[r²SCAN+rVV10] Cl2/Si(100)-(2×1) with OH and H on opposite ends of each dimer and every OH on the same side of the row, molecular adsorption, coverage 0.85 nm⁻² (remark: at best metastable, as a reacted form is lower in r2SCAN+rVV10): net atoms-in-molecules (Bader) charge on the adsorbate = -0.07 e, change in vacuum level on adsorption = 0.19 eV